HSE06 run on TaMoN (010) surface in Cm, d_slab = 7.3 Å finished: work function = 3.7 eV
vdW-DF2 run on W2Mo4AlGa in Pmmm finished: volume = 16 Å³/atom
r2SCAN run on FeCo4Ni4 in I4/mmm finished: net moment = 1.4 μB/atom
HSEsol run on ScAlN2 (101) surface in P4/nmm, d_slab = 11.5 Å finished: theoretical smallest direct gap = 0.945 eV
vdW-DF2 run on LaFeSn3 in I4mm finished: density of states within about 0.2 eV of the Fermi level = 0.575 states/eV per atom
PBEsol run on Ta3Te4 in P63/m finished: volume = 25 Å³/atom
PET-OMat-S (machine-learned potential) run on Ni8Al (001) surface in I4/mmm, d_slab = 7.0 Å finished: surface energy = 2.4 J/m2
rMS-RPBEl run on D019 Mn3Ga in P63/mmc, V substituting for Ga, 1 in 6 (remark: not the ground state; doubtful: it includes the strain energy of another functional's geometry) finished: substitution energy = 0.3 eV
SCAN+rVV10 run on Ca3SnSe4 in P4/mmm, (110) surface, 14.7 Å film (remark: doubtful: it includes the strain energy of another functional's geometry) finished: surface energy = 0.5 J/m2
HSE06 run on CsRbAg6Te4 in C2/m finished: density = 4.779 g/cm³, mean distance to the nearest neighbour = 2.873 Å, lattice constant a = 18.04 Å, lattice constant b = 6.153 Å, lattice constant c = 10.66 Å, β of the conventional cell = 126.1 °
PET-OMat-S (machine-learned potential) run on GaGe2Bi (110) surface in I-42d, d_slab = 10.6 Å finished: surface energy = 0.5 J/m2
r2SCAN run on Mg3YSc3, (0001) surface slab, slab thickness of about 13 Å, surface indexed in the ordered cell finished: density of states within about 0.2 eV of the Fermi level = 1.511 states/eV per atom
r²SCAN+rVV10 run on Sr2ScNbO6 (010) surface in P21/c, d_slab = 11.4 Å (remark: doubtful: it includes the strain energy of another functional's geometry) finished: surface energy = 1.5 J/m2
HSE06 run on Rb2TeAt6 (101) surface in I4/m, d_slab = 13.5 Å finished: electron affinity = 4.2 eV
PBEsol run on PdAu3 in P63/mmc (remark: doubtful) finished: density of states within about 0.4 eV of the Fermi level = 0.380 states/eV per atom
HSE06+D3(BJ) run on TiMo3S6Te2 in P1 finished: density of states within about 0.4 eV of the Fermi level = 0.241 states/eV per atom
r2SCAN run on SnSi13 in I-4m2, point defect H_i^×, supercell size: 28 atoms finished: largest shift of a host atom = 0.633 Å
PBEsol run on Nb5WMo4 in P4/mmm finished: bulk modulus = 236 GPa
GAM run on Ti2NbPt3 in Imma finished: net moment = 0.0 μB/atom
sX-LDA run on Ba2Sr2P2O (100) surface in I4/mmm, d_slab = 9.6 Å finished: theoretical band gap = 0.8 eV
PBEsol run on LiCuAlGaSe4 in I-4 finished: transverse speed of sound in a polycrystal = 2.253 km/s, elastic Debye temperature = 268.5 K
r2SCAN run on orthorhombic Cu2GeSe3 in Imm2 finished: lattice constant a = 3.985 Å, lattice constant b = 11.73 Å, lattice constant c = 5.541 Å, density = 5.600 g/cm³, mean distance to the nearest neighbour = 2.386 Å, shortest distance between two atoms = 2.375 Å; vs experiment: a = 5.589, c = 5.485 Å (298 K, on the paper's own axes), density 5.57 g/cm³
N12-SX run on Cs2MgCl4 (100) surface in I4/mmm, d_slab = 5.1 Å finished: ionization energy = 6.6 eV
vdW-DF2 run on RbKNaCuF6 in F-43m finished: mean electron mass = 1.93 m_e